First-principles data

When the (310) facet of Sn3SbAs2 (space group #139) is calculated with r²SCAN+rVV10, the work function is 4.54 eV.
When the (102) facet of MnCoP4 (space group #18) (nonmagnetic calculation) is calculated with r2SCAN, the work function is 5.10 eV.
We ran r2SCAN on the (11-1) facet of monoclinic Co4Al13 (space group #12) (nonmagnetic calculation) and found that its work function is 4.19 eV.
We ran r²SCAN+rVV10 on the (11-21) facet of AcMg2Bi2 (space group #164) and found that its work function is 3.47 eV.
We ran r2SCAN on the (11-2) surface of NiCu4Al5 (space group C2/m) (no spin) and found that its work function is 4.31 eV.
We ran r2SCAN on the (0001) surface of ScTi2B6 (space group P6/mmm) and found that its work function is 3.45 eV.
When the (0001) surface of InCrTe2 (space group P-3m1) is calculated with r2SCAN, the work function is 3.93 eV.
We ran r2SCAN on the (10-10) facet of SrGa2As2 (space group #194) and found that its work function is 3.44 eV.